When TiGeSi$_2$O$_8$ in Pm, No. 6 is calculated with PBEsol, the hole mass (harmonic mean over directions) is 1.510 m_e.

When LiNiO6I in P312 is calculated with PBEsol (remark: doubtful), the hole mass (harmonic mean over directions) is 2.889 m_e.

We ran N12 on MgTiIrAl in F-43m and found that its hole mass (harmonic mean over directions) is 0.817 m_e, its shear modulus (Hill average) is 76.27 GPa, its Young's modulus (Hill average) is 195.8 GPa, its elastic constant C11 is 204.2 GPa and its elastic constant C12 is 124.4 GPa.

We ran r2SCAN+rVV10 on the lead cadmium iodide Pb$_2$CdI$_6$ in P-31m, No. 162 and found that its hole mass (harmonic mean over directions) is 0.686 m_e.

We ran r²SCAN on Ga4Al3P2As5 in Imm2 and found that its hole mass (harmonic mean over directions) is 0.217 m_e.

When C$_6$H$_{10}$F$_6$N$_2$Si in P2/c, No. 13 is calculated with rVV10 (remark: doubtful), the hole mass (harmonic mean over directions) is 5.772 m_e.

We ran r2SCAN+D3(BJ)-ATM on Si$_2$HCl$_5$ in P2$_1$/c, No. 14 (at a pressure of 0.5 GPa) and found that its hole mass (harmonic mean over directions) is 2.673 m_e.

We ran r²SCAN on magnesium aluminate in R3m, No. 160 ([11-20] axis strained by -3.6%, remaining dimensions unchanged) (remark: doubtful) and found that its hole mass (harmonic mean over directions) is 1.812 m_e.